Computed values

## Ta(NMe2)5 adsorbed on α-quartz SiO2(0001) with 9.7 geminal silanols per nm², coverage 0.70 per nm², intact
r2SCAN+rVV10 results
shortest nonbonded distance from adsorbate H to surface H: 2.28 Å

## TiN (Fm-3m), under a constant hydrostatic pressure of 8 GPa, in tension along [111], other stresses relaxed, stress and strain counted from the hydrostatic state
PBEsol results
remark: past the first instability in r2SCAN
true tensile stress (at 20% tensile strain): 79.4 GPa
true tensile stress (at 22.5% tensile strain): 86.9 GPa
true tensile stress (at 25% tensile strain): 93.8 GPa
true tensile stress (at 27.5% tensile strain): 100.0 GPa
true tensile stress (at 30% tensile strain): 105.6 GPa
true tensile stress (at 32.5% tensile strain): 110.3 GPa